DFT results

| Formula | Symmetry | System | observed | Theory | Remark | Result |
|---|---|---|---|---|---|---|
| HgCdSSe | P3m1 | (11$\bar{2}$0) slab, 8.6 Å thick film | - | PBEsol | - | IP 5.78 eV |
| ZnSiN2 | P3m1 | (11-20) surface, 7.6 Å film | - | HSEsol | - | calculated minimum direct band gap 2.305 eV |
| NbSnS4 | - | sheet | - | PBE | doubtful | density of states N(E) averaged over approximately E$_{F}$ ± 0.4 eV 0.348 states/eV per atom |
| GaBP2 | P3m1 | (11-20) surface, 3.5 Å film | - | PBEsol | - | E$_{vac}$ − E$_{CBM}$ 4.38 eV |
| monoclinic zirconium(IV) oxide | P2$_{1}$/c | (010) slab, 5.2 Å thick film | ZrO2 (monoclinic, P21/c): mean surface energy = 2.9 J/m² (surface enthalpy, hydrated surface, averaged over facets, calorimetry on nanoparticles) | MACE-MPA-0+D3(BJ) (machine-learned potential) | - | surface formation energy 2.53 J m⁻² |
| SnTiO$_{4}$ | I$\bar{4}$m2 | - | - | LDA | - | cell parameter a 3.815 Å; unit-cell edge length c 10.23 Å; density 5.144 g/cm3; average distance from each atom to its closest neighbor 1.970 Å; minimum distance between any two atoms 1.957 Å |
| antiferrodistortive europium(II) titanate | - | - | - | PBE | - | density of states N(E) averaged over approximately E$_{F}$ ± 0.4 eV 0.809 states/eV per atom; DOS spin polarization near E$_{F}$ 69.77 %; largest atomic spin magnetic moment 6.570 Bohr magnetons |
| orthorhombic InS | Pnnm | (010) surface, 10.7 Å film | - | PW91 | doubtful: it includes the strain energy of another functional's geometry | surface formation energy 0.62 J m⁻² |
| CaSiGe | R3m | (11$\bar{2}$0) slab, 5.8 Å thick film | - | PET-OMat-S (machine-learned potential) | - | surface formation energy 0.80 J m⁻² |
| Sn$_{3}$SeS$_{2}$O$_{3}$ | - | atomically thin sheet | - | HSE03 | doubtful: it includes the strain energy of another functional's geometry | E$_{mix}$ (reference: Sn$_{3}$Se$_{4}$S$_{2}$ and Sn$_{3}$S$_{2}$O$_{4}$ sheets of the same type) 48.92 meV per atom |
| 1T-chromium ditelluride | - | - | - | PBE | - | density of states N(E) averaged over approximately E$_{F}$ ± 0.2 eV 0.525 states/eV per atom; ⟨v$_{F}$⟩ 5.074 10⁵ m/s; DOS spin polarization near E$_{F}$ 43.82 %; largest atomic spin magnetic moment 2.784 Bohr magnetons |
| hafnium zirconate (HfZrO$_{4}$) | P2$_{1}$/c | - | - | PBEsol | - | formation energy -3.56 eV atom⁻¹ |
| Si$_{8}$Ge$_{3}$C$_{3}$Sn$_{2}$ | P3m1 | - | - | MACE-MPA-0 (machine-learned potential) | doubtful: it relaxed to a cell whose proportions differ from the given one's by over 8% | elastic stiffness constant C$_{44}$ 18.59 GPa; maximum phonon frequency at Γ (simulation cell) 634.0 1/cm; enthalpy of mixing ΔH$_{mix}$ from the P3m1 end members Si$_{4}$Ge$_{3}$Sn and Si$_{4}$C$_{3}$Sn 71.47 meV per atom |
| IrO2 | P42/mnm | neutral B interstitial, 24-atom cell | - | PBE | - | maximum change in position of a host atom 0.337 Å |
| Mg$_{4}$PbCaS$_{6}$O$_{24}$ | P$\bar{3}$ | - | - | PBE | - | enthalpy of mixing ΔH$_{mix}$ from the P63/m end members CaMg$_{2}$S$_{3}$O$_{12}$ and PbMg$_{2}$S$_{3}$O$_{12}$ -2.844 meV per atom |
| BiLi$_{9}$Sb$_{2}$ | Immm | - | - | SevenNet-l3i5+D3(BJ) (machine-learned potential) | - | shear sound speed (polycrystalline) 2.172 km/s; Debye temperature Θ$_{D}$ from the average sound velocity 281.9 K |